First-principles data

When a neutral N vacancy in Zr4NbN5 in I4/mmm is calculated with r2SCAN meta-GGA, the change of the net moment by a vacancy is 0.00 μB. When ordered ZnIn2Se3.75S0.25 in R3m is calculated with r2SCAN meta-GGA, the density is 5.76 g/cm³, the energy above competing phases is 42 meV/atom and the cohesive energy is 3.07 eV/atom. When a (0001)-oriented Mg3Ga2Te4O18 surface in R32 is calculated with r2SCAN meta-GGA, the ionization potential is 8.07 eV. We ran HSE06 hybrid DFT on Ca8Zn2Zr3O16 in C2/m and found that its theoretical band gap is 3.99 eV. When Ru2Pt3Au2 in Pnma is calculated with r2SCAN meta-GGA, the volume is 15.4 Å³/atom. When AuP5O13 in Pc is calculated with r²SCAN+rVV10, the formation energy is -1.98 eV/atom. We ran HSEsol on stannite-type Cu2ZnSiTe4 and found that its formation energy is -0.29 eV/atom. We ran r2SCAN meta-GGA on Ti2Bi2N in P-3m1 and found that its shear modulus is 25 GPa and its Young's modulus is 64 GPa. When Gd2Mn2O7 in P21 is calculated with HSE06 hybrid DFT, the theoretical least direct gap is 2.41 eV. When B2SO6 in Cc is calculated with r²SCAN+rVV10, the magnetic moment is 0.00 μB/atom. When TaSbN2 in R-3m is calculated with r²SCAN+rVV10, the formation energy is -0.64 eV/atom. We ran r2SCAN meta-GGA on Cr2VBO6 in Pnma and found that its formation energy is -2.54 eV/atom.